Calculated properties

[DFT-r2SCAN] ZrCoBi in #216, at 300 kelvin: cubic anharmonic force as a percentage of the harmonic force at classical thermal displacements = 12, four-phonon percentage of the total scattering rate of heat-carrying phonons = 4, off-diagonal contribution to lattice thermal conductivity in percent = 0.00